monoclinic Au3Cu2 (C2/m); r2SCAN; density of states within about 0.2 eV of the Fermi level: 0.268 states/eV per atom